Calculated properties

| Crystal | Symmetry | Case | Functional | Remark | Result |
|---|---|---|---|---|---|
| reactant complex of the gas-phase reaction RuCp2 + Si(OH)(OSiH3)3 → RuCp(OH) + Si(OSiH3)3(cyclo[CHCHCHCHCH]) | - | singlet; second reactant: a molecular model of a lone silanol; surface modeled: silica | PBE0-D3(BJ)//ωB97X-D3(BJ) | not checked against measurements | enthalpy at 298 K relative to the separated reactants -43.5 kJ/mol |
| Ga vacancy near the interface of amorphous Al2O3 on β-Ga2O3(-201) | - | at a depth of 2.3 Å inside the β-Ga2O3, measured from interface 1 | TASK | one site in one model; a metastable level in HSE06; includes a wider rearrangement of the stack; the same calculation in HSE06 missed its lab check | transition level above valence band of β-Ga2O3 (+1/0) 1.31 eV |
| α-cristobalite SiO2(101) surface with 4.9 single silanol groups per nm² | - | band of the antisymmetric C-H stretch of CH3 bonded to N (the higher in wavenumber of 2 such; 6 modes per cell) at the reacting site after the step La-O-H* + Hf(NMe2)4 → La-O-Hf(NMe2)3* + HNMe2 (earlier: LaCp3 binds at O-H and loses Cp as CpH, then H2O replaces the grafted group's Cp with OH, releasing CpH (twice)), A_cell = 1.6 nm² | rev-vdW-DF2 | not checked against measurements; other bonds also changed, which the equation doesn't show; the product may have lower forms | infrared intensity (per cell, field normal to the surface) 16 km/mol |
| clean β-Ga2O3(010) surface | - | Cl atom (in Cl2Si; bonded to Si; one of 2 alike) of reacted SiCl4 (split into Cl2Si (on O) and 2 × Cl (on Ga)), at a coverage of 0.73/nm² | r2SCAN ΔSCF on r2SCAN+rVV10 geometries | its lab check passed, but had no case like this; the surface is metastable, as it has a lower form; other products may be lower | core-level Cl 2p3/2 binding energy (from the vacuum level of the adsorbate-free surface, calibrated to one measured line) 205.61 eV |
| reaction MoCp(CO)2(NO)* → MoCp(CO)(NO)* + CO* on Mo(110) precovered with 4.6 NH per nm² | - | lateral cell area: 1.75 nm² | RPBE//rev-vdW-DF2 | an adsorbed state may be short-lived | activation barrier from the adsorbed reactant 0.45 eV |
| a-In-Ga-O (cation ratio In:Ga = 2:1) | - | O atom (bonded to 4 In; 3.64 Å from the defect) at interstitial H (charge -1; as H on metal; nearest metals In at 1.9 Å, In at 2.0 Å, In at 2.3 Å, Ga at 3.2 Å and In at 3.3 Å) | HSE06 on r2SCAN geometries | such values missed their lab check; a learned potential made the glass; usually not the lowest form at this charge | quadrupole coupling C_Q of ¹⁷O -1.83 MHz |
| a-In-Ga-O (cation ratio In:Ga = 1:1) | - | O atom (bonded to 3 In and 1 Ga at 1.88 to 2.28 Å), pristine, quenched model 5 | DFT (r2SCAN) | such values missed their lab check; a learned potential made the glass; the sign means little, as η is near 1 | quadrupole coupling C_Q of ¹⁷O -2.95 MHz; field-gradient asymmetry η 0.98 |
| a-In-Ga-O (cation ratio In:Ga = 1:2) | - | O atom (bonded to 2 In and 2 Ga; 2.80 Å from the defect) at an O vacancy (charge +2; the missing O was bonded to 2 In and 1 Ga; nearest metals In at 2.1 Å, Ga at 2.2 Å, In at 2.5 Å, In at 2.9 Å and In at 3.1 Å) | HSE06 on r2SCAN geometries | such values missed their lab check; a learned potential made the glass; includes a lasting rearrangement of the glass | quadrupole coupling C_Q of ¹⁷O 3.35 MHz |
| gas-phase ligand exchange between Ta(CH3O)2(CH3)3 and Al(CH3)3 to form Ta(CH3O)(CH3)4 and Al(CH3O)(CH3)2 | - | - | ωB97M-V//ωB97X-D3(BJ) | not checked against measurements; the saddle lies below the separated products | activation enthalpy at 298 K (from separated reactants, singlet path) 5.9 kJ/mol |
| zinc blende ZnS | - | defect pair of H at an interstitial site and H at an interstitial site, charge 0, D2d symmetry, local vibrational mode: the 3rd highest of 4, mainly a rattling of the whole H2 molecule | DFT (r2SCAN) | - | isotope shift of the harmonic wavenumber (D in place of H at both of the defect's H) -181.2 cm-1; harmonic H/D wavenumber ratio (D in place of H at both of the defect's H) 1.378 |
| bare Rh(111) | - | F atom (bonded to S, and to Rh of the surface; one of 2 alike) of intact adsorbed SF4, coverage 1.01 per nm² | RPBE ΔSCF on r2SCAN+rVV10 geometries | not checked against measurements | core-level F 1s binding-energy shift (relative to F bonded to S in gaseous SF4, F-S 1.66 Å, after adding the adsorbate-free surface's work function) -3.79 eV |
| reaction Ru(C6H6)(chd)* → Ru(C6H6)* + chd* on Al-terminated RuAl(100) precovered with 6.2 CH3 per nm² | - | 1.61 nm² cell, chd: 1,3-cyclohexadiene | RPBE//rev-vdW-DF2 | the path may rise further; only an estimate, as no saddle converged; further bonds break past the saddle | energy of the transition state relative to the gas-phase reactant 6.35 eV |
| hexagonal gallium mononitride (GaN) | No. 186 | primary knock-on gallium atom, wurtzite phase, recoil atom with 4 N bonds, 192-atom simulation cell, 0 K, recoil direction [-0.52 1 -0.48 0.13] at 41° to a bonded neighbour, trajectory missing the Ga atom 3.2 Å ahead by 0.5 Å, one trajectory, 46.9 eV recoil | RPBE on r2SCAN geometries | not checked against measurements | energy stored in the relaxed damage 15.17 eV |
| bare AlN (10-10) substrate | - | surface Al atom (bonded to 3 N, and to N of the adsorbate; 0.1 Å below the adsorbate-free surface's top heavy atom; one of 2 alike) beside intact adsorbed N2H4, at a coverage of 1.08/nm² | HSE06 ΔSCF on r2SCAN+rVV10 geometries | its lab check passed, but had no case like this | core-level Al 2p3/2 binding-energy shift (relative to the substrate's own line) 0.53 eV |
| V_O + NH near the interface of a-SiO2 on a-InGaZnO4 (model no. 2) | - | distance from interface 2 into the amorphous InGaZnO4: 1.3 Å | DFT (r2SCAN) | one site in one model; one charge is only metastable; the glass itself may hold the carrier; the passivant doesn't stay bonded at the defect; the defect moves or rebonds away from this site; a nearby site is lower; a lower state of another sort isn't counted; includes a wider rearrangement of the stack; an unsure charge correction; the same calculation in HSE06 missed its lab check | transition level above valence band of amorphous InGaZnO4 (+4/+3) 1.93 eV |
| single Cd atom on freestanding 1H-MoSe2 monolayer with an Se divacancy formed by removing the top and bottom Se atoms of one column | - | - | r2SCAN+rVV10 | not checked against measurements; assumes that the spin changes freely | barrier to pass through the sheet from where it lands 2.03 eV |